First-principles data

| compound | system | functional | remark | initial-state ΔBE(In 1s) vs. the In mean in the defect-free film [eV] | initial-state In 1s core-level binding energy shift relative to the same atom in the defect-free structure [eV] |
|---|---|---|---|---|---|
| low-density a-InGaZnO4 (ρ = 4.75 g/cm³) | In atom (bonded to 6 O; 3.09 Å from the defect) at interstitial H (charge +1; as a hydroxyl; nearest metals Zn at 2.3 Å, Zn at 2.4 Å, In at 2.6 Å, Zn at 2.7 Å and Ga at 2.9 Å) | r2SCAN | not checked against measurements; a learned potential made the glass; without the cell's charged background, about 0.2 eV higher per unit of positive charge; with the core hole its sign may differ | 0.29 | 0.08 |